K5NaO2Cl2 [Amm2] was studied in r²SCAN+rVV10, where its static dielectric constant equals 10.8.
NaAuTe [Cmcm] was studied in r²SCAN+rVV10, where its static dielectric constant equals 14.7.
Within r²SCAN+rVV10, Sr2H3I [P-3m1, #164] is found to have a static dielectric constant of 10.5.
Within DFT-r2SCAN, Ra3Ga2N4 [Pnna, #52] is found to have a static dielectric constant of 27.5.